KLiSe [P-6m2]; SevenNet-0 (machine-learned potential); bulk modulus B0 22 GPa
rhombohedral ZrSn₃S₈ [R3̄m]; rVV10; minimum optical phonon frequency ω_min at the Γ point (imaginary modes negative) -38.66 1/cm
tetragonal K₂Na₂STe [P4mm]; PET-OMat-S (machine-learned potential); cell volume per atom 31 Å³ per atom
trigonal Hf₃Zr₂S₆Se₄ [P3m1]; rVV10; elastic modulus C33 42.86 GPa; elastic modulus C44 10.14 GPa; Poisson's ratio (Voigt–Reuss–Hill average) 0.239
Hg2Zn4TeSSe4 [C2], +1.2% shear strain between [100] and [010]; r²SCAN (remark: without LO-TO splitting); top zone-centre optical mode 289 1/cm
tetragonal Zr₄AgGa [I422]; HSE; electronic density of states near the Fermi level (within about 0.4 eV) 0.789 states/eV per atom
rhombohedral Y₂CBr₂ [R3̄m]; HSE06+D3 (remark: without LO-TO splitting); top zone-centre optical mode 523 1/cm
tetragonal Sr₂CuInO₃S [P4/nmm], +0.8% biaxial strain in the (001) plane; HSE; strain perpendicular to the (001) plane -0.771 %